## titanium niobium aluminum carbide (TiNb7Al4C4) in P3m1, point defect Ge_C (site 2 of 4), doped with 25% germanium
r2SCAN+SOC results
electronic density of states near the Fermi level (within about 0.4 eV): 0.439 states/eV per atom

## Ba4Au5Ge3 in Cm
DFT (r2SCAN) results
electronic density of states near the Fermi level (within about 0.4 eV): 0.349 states/eV per atom

## strontium palladium copper boride (SrPd3CuB) in P6/mmm, point defect In_Pd, 1 of 18 replaced
DFT (r2SCAN) results
electronic density of states near the Fermi level (within about 0.4 eV): 0.334 states/eV per atom

## Ti2ZnN in P63/mmc, Si substituting for Zn, 1 in 8
hybrid DFT (HSE06) results
electronic density of states near the Fermi level (within about 0.4 eV): 0.318 states/eV per atom

## W2FeB2 in P4/mbm, C substituting for B, 1 in 12
hybrid DFT (HSE06) results
electronic density of states near the Fermi level (within about 0.4 eV): 0.338 states/eV per atom
DOS spin polarization near EF: 14.38 %
cell spin magnetic moment: 16.5 Bohr magnetons
largest atomic spin magnetic moment: 2.646 Bohr magnetons

## Ti2Mo6CN3 in C2, neutral point defect V_Mo (next to 3 N), 36-atom simulation cell
DFT (r2SCAN) results
electronic density of states near the Fermi level (within about 0.4 eV): 0.490 states/eV per atom

## Zr4C3Si in P6_3/mmc
DFT (LDA) results
remark: doubtful
electronic density of states near the Fermi level (within about 0.4 eV): 0.217 states/eV per atom

## ScZn2Ge in P4/mmm
DFT (LDA) results
electronic density of states near the Fermi level (within about 0.4 eV): 0.315 states/eV per atom

## magnesium rhodium palladium boride (MgRh2PdB) in P2/m
DFT (r2SCAN) results
electronic density of states near the Fermi level (within about 0.4 eV): 0.737 states/eV per atom

## Y2Zn6Ge3 in P31m, neutral Ge interstitial, 33-atom cell
EV93 results
electronic density of states near the Fermi level (within about 0.4 eV): 0.224 states/eV per atom

## BaSrMg2Co2Ga4 in P4/mmm
HISS results
electronic density of states near the Fermi level (within about 0.4 eV): 0.475 states/eV per atom

## palladium silicide (Pd5Si) in Cmcm, neutral point defect V_Pd (next to 11 Pd and 1 Si), 36-atom simulation cell
TM results
electronic density of states near the Fermi level (within about 0.4 eV): 0.738 states/eV per atom

## TaSe2 in P-6m2
GAM results
electronic density of states near the Fermi level (within about 0.4 eV): 0.644 states/eV per atom

## hafnium titanium niobium nitride (HfTi4NbN6) in P3m1
DFT (r2SCAN) results
electronic density of states near the Fermi level (within about 0.4 eV): 0.408 states/eV per atom

## NpAl3 in Pm-3m
DFT-PBEsol results
remark: not the ground state
electronic density of states near the Fermi level (within about 0.4 eV): 1.667 states/eV per atom
DOS spin polarization near EF: 66.94 %
largest atomic spin magnetic moment: 3.314 Bohr magnetons
experiment: ordered moment = 1.2 μB (AuCu3 type, for Np, neutron diffraction or Mössbauer)

## V2Nb3Ta2C7 in R3m, Ge substituting for C (site 6 of 7), 14.3% Ge
DFT-PBEsol results
electronic density of states near the Fermi level (within about 0.4 eV): 0.458 states/eV per atom

## tungsten titanium tin sulfide (WTiSn2S8) in C2/m, neutral point defect S_i, 24-atom simulation cell
rVV10 results
remark: doubtful: the cell's symmetry or starting geometry may have kept it from a lower structure
electronic density of states near the Fermi level (within about 0.4 eV): 0.412 states/eV per atom

## intermetallic Mg4NiCu in P4/mcc, point defect Li_Mg, doped with 12.5% lithium
M11-L results
electronic density of states near the Fermi level (within about 0.4 eV): 0.390 states/eV per atom

## intermetallic Sc12ZrAl3 in P4/mmm
rMS-RPBEl results
electronic density of states near the Fermi level (within about 0.4 eV): 1.271 states/eV per atom

## Ti4Ta4C7N in Fdd2, long dopant–dopant distance
vdW-DF3-opt2 results
electronic density of states near the Fermi level (within about 0.4 eV): 0.302 states/eV per atom

## YRuRh2C in Cmmm, Ir substituting for Rh, 1 in 12
DFT-PBEsol results
electronic density of states near the Fermi level (within about 0.4 eV): 0.516 states/eV per atom

## Cu2CdSiTe4 in Aem2
DFT-PBEsol results
electronic density of states near the Fermi level (within about 0.4 eV): 0.258 states/eV per atom

## intermetallic CeNi2Al3 in P6/mmm, point defect K_Ce, 1 of 6 replaced
hybrid DFT (HSE06) results
electronic density of states near the Fermi level (within about 0.4 eV): 0.597 states/eV per atom

## intermetallic Sr2Ga3 in Cmcm
hybrid DFT (HSE06) results
electronic density of states near the Fermi level (within about 0.4 eV): 0.457 states/eV per atom

## Sr2Pd5P2 in P4/mmm, Ca substituting for Sr (16-fold site), 1 in 8
DFT (r2SCAN) results
electronic density of states near the Fermi level (within about 0.4 eV): 0.340 states/eV per atom

## intermetallic MgSc2Zn in P4/mmm
DFT-PBEsol results
electronic density of states near the Fermi level (within about 0.4 eV): 0.940 states/eV per atom

## cobalt hafnium zirconium silicide (Co6Hf2ZrSi6) in Fmmm, point defect Ga_Si (site 2 of 2), 1 of 18 replaced
DFT (r2SCAN) results
electronic density of states near the Fermi level (within about 0.4 eV): 0.486 states/eV per atom

## HfZrCN in P3m1, P substituting for C (site 1 of 3), 8.33% P
DFT (r2SCAN) results
electronic density of states near the Fermi level (within about 0.4 eV): 0.246 states/eV per atom

## intermetallic Hf5Cu3 in P4/mmm
optPBE-vdW results
electronic density of states near the Fermi level (within about 0.4 eV): 0.767 states/eV per atom

## GaB4P5 in R3m, Sn substituting for Ga, 1 in 4
r2SCAN+SOC results
electronic density of states near the Fermi level (within about 0.4 eV): 0.136 states/eV per atom

## eta-AuSn4 in Ccce
vdW-DF results
electronic density of states near the Fermi level (within about 0.4 eV): 0.485 states/eV per atom

## intermetallic Fe2Pt9Zn in P4/mmm, neutral point defect Pt_Zn, 48-atom simulation cell
DFT-PBEsol results
electronic density of states near the Fermi level (within about 0.4 eV): 0.955 states/eV per atom
DOS spin polarization near EF: -21.68 %
largest atomic spin magnetic moment: 3.263 Bohr magnetons